formula & symmetry & system & method & remark & result & experiment \\
\hline
B2AsSb & R3m & - & HSE06@PBE & - & computed smallest direct gap 2.139 eV & - \\
Pd3RuPt2Si3 & Amm2, No. 38 & - & PBE & - & density of states within about 0.4 eV of the Fermi level 0.482 states/eV per atom & - \\
BaAg2TiS4 & I222 & (010) surface, 3.5 Å film & r2SCAN & - & ionization potential 5.9 eV & - \\
Ti3MoCo2(1 1 0) surface & Fmm2, No. 42 & 4.3-Å-thick slab & PET-OMat-S (machine-learned potential) & - & surface energy 2.0 J/m2 & - \\
ordered YTa0.5Nb0.5O4 & C2, No. 5 & - & LDA & - & computed band gap 3.5 eV & - \\
Y3Th & Pm-3m, No. 221 & - & PET-MAD-S 1.6 (machine-learned potential) & - & formation energy 0.0 eV/atom & - \\
IrNiGe2(0 1 0) surface & P21/m, No. 11 & 7.2-Å-thick slab & PBEsol & - & mean distance to the nearest neighbour 2.363 Å; distance between the film's outermost nuclei 5.546 Å; shortest distance between two atoms 2.332 Å & - \\
InAlO3 & R32, No. 155 & - & r2SCAN & - & volume 11 Å³/atom & - \\
In2Ga3AlP6 & Cm & - & MACE-MPA-0 (machine-learned potential) & - & shear modulus (Hill average) 36.84 GPa; Young's modulus (Hill average) 95.18 GPa & - \\
β-Sn & I41/amd & (001) surface, 4.0 Å film & PBEsol & doubtful & density of states within about 0.2 eV of the Fermi level 0.617 states/eV per atom & - \\
MoRuNi & C2/m & (001) surface, 12.0 Å film & r²SCAN+rVV10 & doubtful: it includes the strain energy of another functional's geometry & surface energy 3.4 J/m2 & - \\
theta-Al2O3(0 0 1) surface & C2/m, No. 12 & 16.5-Å-thick slab & MACE-MPA-0+D3(BJ) (machine-learned potential) & - & surface energy 1.8 J/m2 & Al2O3 (phase not stated): mean surface energy = 0.905 J/m² (face) \\
CdHgTe2 & P3m1 & (11-20) surface, 11.5 Å film & HSE06 & - & computed band gap 1.6 eV & - \\
CoIrNi2Si8 & C2/m, No. 12 & - & PBE & doubtful: it includes the strain energy of another functional's geometry & formation energy -0.4 eV/atom & - \\
Sn3PbO4 & - & atomically thin sheet & PBE & doubtful & electron affinity 2.7 eV & - \\
HfPtS2Se2 & Pm, No. 6 & neutral antisite sulfur on the selenium sublattice (next to 1 Hf and 2 Pt), 24-site supercell, all Δμ = 0 relative to the elemental phases & LDA & doubtful: it includes the strain energy of another functional's geometry & formation energy -0.3 eV & - \\